Computed values

DFT-LDA predicts that RbAu3Si (R3m) (remark: without LO-TO splitting) has a highest Γ-point phonon frequency of 327 1/cm. AM05 gives TaHfSi2P2 (P4mm) a calculated band gap E_g of 0.00 eV. MACE-MPA-0 (machine-learned potential) predicts that LiZn2InO4 (I-42m) has an arithmetic mean of the Voigt and Reuss shear moduli of 33.54 GPa, a Hill-averaged Young's modulus of 89.45 GPa, an elastic tensor component C11 of 108.7 GPa, an elastic tensor component C12 of 79.38 GPa, an elastic tensor component C13 of 78.13 GPa and an elastic tensor component C33 of 117.9 GPa. r²SCAN predicts that Ga4AlP3As2 (R3m) has a lowest q = 0 optical phonon frequency ν_opt (minus sign if imaginary) of 50.56 1/cm, a lattice thermal conductivity at 300 K, averaged over x, y and z of 32.05 W m⁻¹ K⁻¹, a basal-plane (⊥ c) lattice thermal conductivity at T = 300 K of 37.38 W m⁻¹ K⁻¹, a c-axis κ_lat at 300 K of 21.39 W m⁻¹ K⁻¹ and a κ_l,avg (300 K, no isotope scattering) of 32.76 W m⁻¹ K⁻¹. GGA-PBEsol gives BaLaS2F (P4/nmm) ((100) biaxial strain, ε = -1%) a volume of 24.8 Å³ per atom. r2SCAN+D3(BJ) gives Zn4InHg3Al4 (I4mm) a ZnInAl–ZnHgAl mixing energy (P4/nmm endmembers as reference) of 4.301 meV per atom. MS-PBEl gives Zr3RhIn3Ge2 (P-62m) (remark: doubtful: it includes the strain energy of another functional's geometry) a formation energy from the elements of -0.50 eV atom⁻¹. LAK gives Ti2V2Au (I4/mmm) a volume of 16.0 Å³ per atom. rMGGAC gives CuAgZnIn (F-43m) (remark: doubtful) a mean Fermi speed of 15.59 10⁵ m/s. GGA-PBEsol predicts that YSc3O8 (Cm) (+1.6% biaxial strain in the (010) plane, other dimensions held) has a lowest q = 0 optical phonon frequency ν_opt (minus sign if imaginary) of 144.7 1/cm, a mean high-frequency relative permittivity of 4.734 and a mean long-wavelength refractive index of 2.176. GGA-PBEsol predicts that ScGa3N3As (P3m1) has a formation energy from the elements of -0.57 eV atom⁻¹. GGA-PBEsol gives SnGe2S6 (Fdd2) a calculated band gap E_g of 2.24 eV. DFT-LDA gives Si5C3 (R3m) ([0001] axis strained uniaxially by +1%) a near-Fermi-level density of states (DOS, window half-width ≈ 0.2 eV) of 0.171 states/eV per atom. GGA-PBEsol predicts that CdHg5S2Se4 (P1) ((001) biaxial strain, ε = +1%) has an E(ε) − E(0) of 1.260 meV per atom and an average in-plane stress (σ_xx + σ_yy)/2 (tensile > 0) of 0.744 GPa. MACE-MPA-0+D3(BJ) (machine-learned potential) gives ScInWO6 (P-31c) a lowest q = 0 optical phonon frequency ν_opt (minus sign if imaginary) of 95.51 1/cm. MACE-MPA-0 (machine-learned potential) predicts that TiRhNi2 (I4/mmm) has a formation energy from the elements of -0.47 eV atom⁻¹.